Calculated properties

[r2SCAN on HSE06 geometries] wurtzite aluminium nitride (P63mc, #186), (Zr_Al–B_Al) defect complex, charge 0, spin 1/2, about C1 symmetry, nucleus: Al with 4 N at 1.87 to 1.94 Å, 2.89 Å from the atom with the most spin: quadrupole coupling eQVzz/h of ²⁷Al = -4.25 MHz, net spin on the atom (in its Voronoi cell) = 0.059 electrons
[r2SCAN on HSE06 geometries] alpha-Al2O3 (R-3c), Mg on Al's site next to Zn on Al's site, charge -1, spin 1/2, about C1 symmetry, nucleus: Al with 6 O at 1.86 to 1.97 Å, 1.86 Å from the atom with the most spin (remark: HSE06, which gave the structure, may spread the hole too far): quadrupole coupling eQVzz/h of ²⁷Al = -1.29 MHz, net spin on the atom (in its Voronoi cell) = -0.003 electrons
[DD-PBE0 on HSE06 geometries] 4H-carborundum (P63mc, #186), complex of a vanadium-on-Si substitution and an Al-on-Si substitution, 4H polytype, charge -1, spin 1/2, on the hexagonal site of Si and the quasi-cubic site of Si, about Cs symmetry, nucleus: Al with 4 C at 1.97 to 2.00 Å, part of the defect, 3.09 Å from the atom with the most spin: quadrupole coupling eQVzz/h of ²⁷Al = 3.10 MHz, net spin on the atom (in its Voronoi cell) = -0.003 electrons